Computed values

Crystal  Space group  Theory  Remark  Result
BaGa2In2O7  R32  DFT-HSE06  doubtful  hole conductivity effective mass (directional harmonic mean) 6.451 mₑ
NiAg2Mn2O6  R-3  HSE12s  not the ground state  calculated E_gap 2.62 eV